## hydroxylated (101) face of α-cristobalite (SiO₂) bearing 4.9 Q³ silanols per nm², etch step (*O)SiF(CH3)2 + H2O(g) → *OH + SiF(CH3)2(OH)(g) (H2O breaking the last Si-O back bond), 1.63 nm² cell
r2SCAN+rVV10 results
remark: this method missed its lab check on barriers
activation barrier relative to the adsorbed reactants: 1.56 eV
energy of the transition state with respect to the infinitely separated reactants: 0.85 eV
reverse activation energy relative to the adsorbed products: 1.25 eV